DFT results

amorphous Al<sub>0.78</sub>Hf<sub>0.22</sub>O<sub>x</sub> / r2SCAN+rVV10 (remark: a learned potential made the glass) / density: 4.89 g/cm³
amorphous Ta50La31Hf19 oxide / r2SCAN+rVV10 (remark: a learned potential made the glass) / electronic dielectric constant: 4.21 / static dielectric constant: 20.4
amorphous Ge<sub>0.36</sub>Te<sub>0.3</sub>As<sub>0.27</sub>P<sub>0.07</sub> / r2SCAN with HSE06's shift (remark: a learned potential made the glass) / refractive index at 1550 nm: 4.464
amorphous BiLaO<sub>x</sub> (Bi:La = 59:41) / r2SCAN+rVV10 (remark: a learned potential made the glass) / density: 7.358 g/cm³ / Young's modulus: 50.966 GPa / mean coordination of the cations: 5.465 / mean bond length: 2.350 Å / formation energy: -2.269 eV/atom
amorphous zirconium-oxygen (33.3 at.% Zr and 66.7 at.% O), platinum incorporated on the zirconium site, site-averaged, E<sub>F</sub> at VBM, referenced to fcc Pt and ω-Zr / r2SCAN (remark: the same calculation in HSE06 failed its lab check; a learned potential made the glass) / formation energy (charge +1): 9.78 eV / formation energy (charge 0): 10.22 eV / formation energy (charge -1): 12.15 eV / formation energy (charge -2): 13.98 eV / formation energy (charge -3): 17.52 eV / formation energy (charge -4): 20.51 eV
amorphous aluminum-oxygen (40 at.% Al and 60 at.% O), magnesium interstitial defect, avg. over sites / HSE06 (remark: this method failed its lab check; a learned potential made the glass) / effective correlation energy U (charge +1): -0.63 eV
amorphous silicon oxynitride (SiO<sub>0.24</sub>N<sub>1.173</sub>) / r2SCAN+rVV10 (remark: a learned potential made the glass; this method failed its lab check; its conductivities tend to be low) / Allen-Feldman thermal conductivity (100 K): 0.480 W/(m K) / Allen-Feldman thermal conductivity (150 K): 0.784 W/(m K) / Allen-Feldman thermal conductivity (200 K): 1.02 W/(m K) / Allen-Feldman thermal conductivity (250 K): 1.20 W/(m K) / Allen-Feldman thermal conductivity (400 K): 1.53 W/(m K) / Allen-Feldman thermal conductivity (500 K): 1.64 W/(m K)
amorphous SiBH (atomic ratio Si:B:H = 71:5:24, 1.995 g/cm3) / r2SCAN+rVV10 (remark: a learned potential made the glass; the alloy has partly unmixed; this method failed its lab check; its conductivities tend to be low) / Allen-Feldman thermal conductivity (600 K): 0.594 W/(m K)
amorphous Ga40Sn40In20 oxide / r2SCAN+rVV10 (remark: a learned potential made the glass) / harmonic heat capacity (100 K): 0.170 J/(g K) / harmonic heat capacity (150 K): 0.254 J/(g K) / harmonic heat capacity (200 K): 0.319 J/(g K) / harmonic heat capacity (250 K): 0.369 J/(g K) / harmonic heat capacity (300 K): 0.405 J/(g K) / harmonic heat capacity (400 K): 0.452 J/(g K)
amorphous Nb<sub>0.51</sub>Ti<sub>0.27</sub>La<sub>0.22</sub>O<sub>x</sub> / r2SCAN+rVV10 (remark: a learned potential made the glass) / mean Born charge (La): 4.61 e / mean Born charge (Nb): 6.01 e / mean Born charge (O): -2.54 e / mean Born charge (Ti): 4.99 e
amorphous silicon magnesium yttrium oxynitride (Si<sub>0.5</sub>Mg<sub>0.25</sub>Y<sub>0.25</sub>O<sub>1.46</sub>N<sub>0.11</sub>) / r2SCAN (remark: a learned potential made the glass) / formation energy: -3.006 eV/atom
amorphous silicon-nitrogen-oxygen (36.4 at.% Si, 18.2 at.% N and 45.5 at.% O), tellurium incorporated on the silicon site, avg. over sites / HSE06 (remark: this method missed its lab check in oxides; a learned potential made the glass; HSE06 spreads holes too much in silica; only 1 of 6 sites gave a value) / vertical level above valence band (charge +1 to +2): -1.54 eV / vertical level below conduction band (charge +1 to +2): 6.86 eV
amorphous B56La37Si7 oxide / r2SCAN+rVV10 (remark: a learned potential made the glass) / harmonic heat capacity (100 K): 0.218 J/(g K) / harmonic heat capacity (150 K): 0.306 J/(g K) / harmonic heat capacity (200 K): 0.374 J/(g K) / harmonic heat capacity (250 K): 0.430 J/(g K) / harmonic heat capacity (300 K): 0.477 J/(g K) / harmonic heat capacity (400 K): 0.549 J/(g K)
amorphous Hf<sub>0.69</sub>Lu<sub>0.24</sub>Zr<sub>0.07</sub>O<sub>x</sub> / r2SCAN+rVV10 (remark: a learned potential made the glass) / electronic dielectric constant: 4.28 / static dielectric constant: 18.9
amorphous Te<sub>0.5</sub>S<sub>0.38</sub>As<sub>0.12</sub> / r2SCAN+rVV10 (remark: a learned potential made the glass; this method failed its lab check; its conductivities tend to be low) / Allen-Feldman thermal conductivity (100 K): 0.129 W/(m K) / Allen-Feldman thermal conductivity (150 K): 0.135 W/(m K) / Allen-Feldman thermal conductivity (200 K): 0.138 W/(m K) / Allen-Feldman thermal conductivity (250 K): 0.139 W/(m K) / Allen-Feldman thermal conductivity (400 K): 0.140 W/(m K) / Allen-Feldman thermal conductivity (500 K): 0.141 W/(m K)
amorphous Al<sub>0.62</sub>Ta<sub>0.23</sub>Mg<sub>0.15</sub>O<sub>x</sub> / r2SCAN with HSE06's shift (remark: a learned potential made the glass) / theoretical Tauc gap: 5.177 eV / refractive index at 633 nm: 1.817